Computed values

Q: What does r²SCAN give for a (10-10)-oriented wurtzite AlSb surface?
A: The surface energy is 0.57 J/m2.

Q: What does r²SCAN give for a (001)-oriented Bi₂ZnO₄ surface (space group P4/ncc)?
A: The surface energy is 0.40 J/m2.

Q: What does r2SCAN+rVV10 give for a (0001)-oriented CsLaO₂ surface (space group R-3m) (remark: may be polar)?
A: The surface energy is 1.53 J/m2.

Task: estimate the r²SCAN result for the (100) surface of cubic NiP2 (space group Pa-3) (no spin).
Answer: surface energy 1.14 J/m2

Q: What does r²SCAN give for the (321) surface of Sc4CuAu3 (space group Im-3m)?
A: The surface energy is 1.37 J/m2.

Task: estimate the r²SCAN result for the (001) surface of TbZr2Ru3 (space group P4/mmm).
Answer: surface energy 1.94 J/m2

Task: estimate the r²SCAN result for a (0001)-oriented AuBe₇Si surface (space group P-3m1) (different surface termination).
Answer: surface energy 0.37 J/m2

Q: What does r2SCAN+rVV10 give for the (11-20) surface of Ga2GeSiSe2 (space group R3m)?
A: The surface energy is 0.98 J/m2.

Q: What does r2SCAN+rVV10 give for a (10-12)-oriented ordered NaTa₀.₅Nb₀.₅Te₂ surface (space group P-6m2) (remark: may be polar)?
A: The surface energy is 0.60 J/m2.

Q: What does r²SCAN give for a (111)-oriented Ti₃W₃Be₄Si₂ surface (space group Amm2)?
A: The surface energy is 3.14 J/m2.

Q: What does r²SCAN give for a (11-20)-oriented PrSmAl₂O₆ surface (space group R32)?
A: The surface energy is 1.63 J/m2.

Q: What does r²SCAN give for a (01-13)-oriented Nb₂C surface (space group P-3m1)?
A: The surface energy is 2.79 J/m2.

Q: What does r²SCAN give for the (112) surface of LiCuBeSnS4 (space group I-4)?
A: The surface energy is 0.67 J/m2.

Task: estimate the r2SCAN+U result for a (101)-oriented ordered Ba₄.₅Ca₁.₅La₂Fe₄O₁₅ surface (space group P1).
Answer: surface energy 1.03 J/m2

Task: estimate the r²SCAN result for a (10-4)-oriented AcRhSi₃ surface (space group C2/m).
Answer: surface energy 1.13 J/m2

Task: estimate the r²SCAN result for a (10-10)-oriented HfTaCN surface (space group P6₃mc).
Answer: surface energy 2.60 J/m2

Q: What does r²SCAN give for a (0001)-oriented LuHf₂Os₆ surface (space group R-3m)?
A: The surface energy is 2.68 J/m2.

Q: What does r²SCAN give for a (31-3)-oriented Mo₅Al₁₃ surface (space group C2/m)?
A: The surface energy is 1.84 J/m2.

Q: What does r²SCAN give for a (211)-oriented C15 YRh₂ surface?
A: The surface energy is 1.96 J/m2.

Task: estimate the r²SCAN result for the (10-14) surface of Mg2Ni4Ir9Cu5 (space group R3m).
Answer: surface energy 1.91 J/m2

Task: estimate the r²SCAN result for a (0001)-oriented NaHf₂N₃ surface (space group P6₃/mmc) (remark: perhaps lowered by a distortion).
Answer: surface energy 1.87 J/m2

Q: What does r²SCAN give for a (001)-oriented Ni₇PdSi₈ surface (space group P-1) (nonmagnetic calculation)?
A: The surface energy is 1.82 J/m2.

Q: What does r²SCAN give for a (150)-oriented Ti₂ZnN surface (space group Cmcm)?
A: The surface energy is 1.78 J/m2.

Task: estimate the r²SCAN result for a (11-21)-oriented AgHF₂ surface (space group P-6m2) (remark: may be polar).
Answer: surface energy 0.41 J/m2